With r2SCAN+rVV10, we obtain for Bi2NiY5 [Pnma] an unsigned quadrupole coupling constant (QCC) of Bi of 143 MHz and a maximum bismuth nuclear quadrupole resonance (NQR) frequency of 22.7 MHz.